DFT results

| Compound | Space group | Case | Functional | Remark | Result |
|---|---|---|---|---|---|
| Ca2PtSi | R3m | - | r2SCAN+SOC | - | near-Fermi-level density of states (DOS, window half-width ≈ 0.4 eV) 0.616 states/eV per atom |
| monoclinic Rb₂YScSe₄ | P2/m, #10 | substitutional Hf impurity at the Sc site (HfSc), substitution level 1/4 | sX-LDA | doubtful: a missing or small moment may come from starting with too little spin, or none | calculated widest band gap in the vicinity of the Fermi level 2.075 eV; calculated HOMO-LUMO gap 0.000 eV; total spin moment per cell 0.000 Bohr magnetons; largest on-site spin moment 0.000 Bohr magnetons |
| trigonal Zr₂O | P312, #149 | neutral O vacancy (VO) (site 1 of 5), 36 atoms per supercell | r2SCAN+D3(BJ) | - | near-Fermi-level density of states (DOS, window half-width ≈ 0.4 eV) 0.397 states/eV per atom |
| monoclinic La₃NTe₃ | C2/m, #12 | substitutional P impurity at the Te site (PTe) (next to 5 La and 1 Te), dopant: P, 8.33% | PBEsol | - | calculated HOMO-LUMO gap 0.253 eV |
| tetragonal AgBiSTe | P4/nmm, #129 | - | PBEsol | doubtful: the cell is unstable against strain in DFT | second-order elastic constant C11 80.24 GPa; second-order elastic constant C12 57.78 GPa; second-order elastic constant C13 37.72 GPa; second-order elastic constant C33 50.27 GPa; second-order elastic constant C44 -47.85 GPa |
| tetragonal YbRu₂P₂ | I4/mmm, #139 | neutral P vacancy (VP), 25 atoms per supercell, pure elements as reference | r2SCAN | doubtful | ΔEf 4.27 eV |
| trigonal LaIrCoO₆ | P312, #149 | neutral O vacancy (VO), 27 atoms per supercell, pure elements as reference | PBEsol | - | ΔEf 2.77 eV |
| tetragonal SrRuIrSi₂ | I4̄m2, #119 | (100) surface plane, thickness t = 6.2 Å | r2SCAN | - | work function φ 3.93 eV |
| La2IrAg | R-3m | (11-20) surface, 12.6 Å film | optB88-vdW | - | near-Fermi-level density of states (DOS, window half-width ≈ 0.2 eV) 0.572 states/eV per atom |
| tetragonal ordered Hf₀.₅Ti₁.₅Cu | P4mm, #99 | (110) surface plane, thickness t = 4.2 Å | PBEsol | - | work function φ 4.09 eV |
| tetragonal CsKTe | P4/nmm, #129 | - | PET-OMat-S (machine-learned potential) | - | bulk modulus B 12 GPa |
| orthorhombic FrGaP | Immm, #71 | - | r2SCAN | - | unit-cell parameter a 3.867 Å; b-axis lattice constant 9.754 Å; unit-cell parameter c 10.97 Å |